First-principles data

| crystal | case | method | remark | fraction of reflected electrons with conserved in-plane wavevector | fraction of electrons undergoing interband reflection |
|---|---|---|---|---|---|
| C-adsorbed hcp Ru(0001) surface with one C adatom per surface cell | slab cell with in-plane area A = 101 Å^2 | r2SCAN | not checked against measurements | 0.64 | 0.29 |
| bcc-Mo(100) + 1 Si adatom/cell | slab cell with in-plane area A = 159 Å^2 | r2SCAN | not checked against measurements; the bare face reconstructs in this cell | 0.72 | 0.42 |
| (111) surface of L1_2 Al₃Zr with one F adatom per cell | slab cell with in-plane area A = 116 Å^2 | r2SCAN | not checked against measurements; a wider cell would probably scatter more | 0.81 | 0.23 |
| Al-terminated θ-CuAl₂(100) surface with one O adatom per supercell | cleavage plane chosen to leave the surface layer 1.09 Å above the adjacent (Al) layer, 115 Å² in-plane cell | r2SCAN | not checked against measurements; the bare face reconstructs in this cell; includes a change of the whole surface's reconstruction | 0.59 | 0.34 |
| CsCl-type NiAl(110) with one adsorbed Ti atom per cell | 93 Å² surface cell | r2SCAN | not checked against measurements | 0.57 | 0.10 |
| W(100) (A2, bcc) with a thin melt-quenched Al₂O₃ cap | layer atom density 50 per nm², sample mean (N = 2), simulation cell area 161 Å² | r2SCAN | not checked against measurements; a learned potential made the layer; the bare face reconstructs in this cell | 0.51 | 0.41 |
| hexagonal close-packed Ru(10-10) coated with a thin melt-quenched SiO₂ film | overlayer of 39 atoms/nm², averaged over 2 samples, substrate cut with a first interlayer spacing of 0.78 Å, surface cell area 92 Å² | r2SCAN | not checked against measurements; a learned potential made the layer | 0.48 | 0.63 |
| D513 Ni2Al3(11-20) with 8.1 O atoms per nm², deposited at random and annealed | mean over 2 configurations, 135 Å² surface unit cell | r2SCAN | not checked against measurements | 0.40 | 0.56 |
| L10 TiAl(111) with one adsorbed O atom per cell | 111 Å² surface cell | r2SCAN | not checked against measurements | 0.70 | 0.04 |
| fcc Ir(111) surface covered by a thin Si₃N₄ layer quenched from the melt | layer atom density 48 per nm², sample mean (N = 2), simulation cell area 102 Å² | r2SCAN | not checked against measurements; a learned potential made the layer | 0.36 | 0.51 |
| Pnma Rh2Si(010) with 7.5 O atoms per nm², deposited at random and annealed | mean over 2 configurations, 80 Å² surface unit cell | r2SCAN | not checked against measurements; a wider cell would probably scatter more | 0.69 | 0.52 |
| CsCl-type RuAl(110) roughened by a two-layer-high mound of about one monolayer of its own atoms | slab cell with in-plane area A = 101 Å^2 | r2SCAN | not checked against measurements | 0.33 | 0.45 |
| Mo(211) (A2, bcc) with a thin melt-quenched SiO₂ cap | layer atom density 39 per nm², sample mean (N = 2), simulation cell area 146 Å² | r2SCAN | not checked against measurements; a learned potential made the layer | 0.41 | 0.42 |
| bcc Mo(111) under a thin melt-quenched Al2O3 layer | layer of 48 atoms per nm², mean of 2 samples, 155 Å² surface cell | r2SCAN | not checked against measurements; a learned potential made the layer | 0.62 | 0.52 |
| H-adsorbed Si-terminated CoSi₂(111) surface of the fluorite phase, 1 H atom per cell | cleavage plane chosen to leave the surface layer 0.77 Å above the adjacent (Co) layer, 147 Å² in-plane cell | r2SCAN | not checked against measurements | 0.94 | 0.48 |
| atomically rough fcc Ir(111) (Ir adatoms on random lattice sites, θ = 0.25 ML) | mean over 2 configurations, 102 Å² surface unit cell | r2SCAN | not checked against measurements | 0.35 | 0.52 |
| (100) surface of body-centered cubic tungsten with 3.7 chlorine atoms per square nanometer randomly deposited and then annealed | mean over 2 configurations, 161 Å² surface unit cell | r2SCAN | not checked against measurements; the bare face reconstructs in this cell | 0.63 | 0.34 |
| Pd/Si-terminated Fe2P-type Pd2Si(0001) with 12.4 O atoms per nm², deposited at random and annealed | mean of 2 samples, cut with its top layer 1.75 Å above the next (Pd/Si) layer, termination variant 1, 145 Å² surface cell | r2SCAN | not checked against measurements; some of the deposited atoms didn't stay | 0.59 | 0.36 |
| D022 Al3Hf(112) under a thin melt-quenched TiN layer | layer atom density 45 per nm², sample mean (N = 2), simulation cell area 116 Å² | r2SCAN | not checked against measurements; a learned potential made the layer; so thin a layer can crystallize, which makes the result depend on the cell | 0.37 | 0.36 |
| melt-quenched Al₂O₃ thin film on MnP-type NiSi(010) | layer atom density 48 per nm², sample mean (N = 2), simulation cell area 114 Å² | r2SCAN | not checked against measurements; a learned potential made the layer | 0.38 | 0.62 |
| fcc Cu(111) under a thin melt-quenched AlN layer | layer of 43 atoms per nm², mean of 2 samples, 89 Å² surface cell | r2SCAN | not checked against measurements; a learned potential made the layer; a lower electronic state was found but not used | 0.48 | 0.00 |